Computed values

crystal  system  method  remark  ⁷¹Ga NMR quadrupolar coupling parameter C_Q [MHz]
InGaZnO4 in the amorphous phase  Ga atom (bonded to 4 O; 3.11 Å from the defect) at an O vacancy (charge +2; the missing O was bonded to 2 Ga and 1 Zn; nearest metals Ga at 2.3 Å, Zn at 2.4 Å, Ga at 2.4 Å, Ga at 3.1 Å and In at 3.5 Å)  LAK on r²SCAN geometries  such values missed their lab check; a learned potential made the glass; the sign means little, as η is near 1  -15.3